Simulation summary

1. Cr2Co (Fd-3m, cubic): TM density of states within about 0.4 eV of the Fermi energy 1.086 states/eV per atom
2. FeNi2W (P4/mmm): PBEsol+DMFT largest long-lived d-shell local moment in the paramagnetic state 0.146 Bohr magnetons, max. d-shell μ_inst 1.768 Bohr magnetons, effective mass enhancement 1.246
3. SrNi3 (R-3m): r²SCAN (remark: doubtful: it includes the strain energy of another functional's geometry) formation energy from the elements -0.01 eV per atom
4. CuAgAs2S2 (Pmc21, orthorhombic), m/n superlattice, m = 1, n = 1: GGA-PBEsol density of states within about 0.4 eV of the Fermi energy 0.115 states/eV per atom
5. NaCaSb (F-43m, cubic): PET-MAD-S 1.6 (machine-learned potential) atomic volume 33.0 Å^3/atom
6. Ba2MgCu3Sb2P2 (Pmm2, orthorhombic), m/n superlattice, m = 1, n = 1: GGA-PBEsol atomic volume 21.3 Å^3/atom
7. GaPO4 (I-4, tetragonal): HSE volumetric mass density 2.952 g/cm^3, average nearest-neighbor distance 1.575 angstrom, a 4.987 angstrom, cell parameter along the c axis 7.451 angstrom, average nearest-neighbor distance around P (CN = 4) 1.526 angstrom [observed: GaPO4 (α-quartz homeotype, P3121): density = 3.57 g/cm³ (single crystal, 298 K)]
8. Cu2TlInSe4 (P2221, orthorhombic), m/n superlattice, m = 2, n = 2: r²SCAN volumetric mass density 6.292 g/cm^3, average nearest-neighbor distance 2.477 angstrom, a 5.855 angstrom, b-axis lattice constant 11.77 angstrom, cell parameter along the c axis 5.840 angstrom, average nearest-neighbor distance around In (CN = 4) 2.629 angstrom
9. MgSc2O (R-3m, rhombohedral): HSE atomic volume 17.2 Å^3/atom
10. UPt4Sn (F-43m, cubic): HSE density of states within about 0.4 eV of the Fermi energy 0.710 states/eV per atom, spin polarisation in the vicinity of the Fermi level 67.22 %, largest local spin magnetic moment μ_spin 2.168 Bohr magnetons
11. VZnGa2 (I-4m2): MS-PBEl density of states within about 0.4 eV of the Fermi energy 0.505 states/eV per atom
12. Cs2BiSbS4 (R3m), 1 + 1 superlattice: r²SCAN CBM effective mass 0.27 mₑ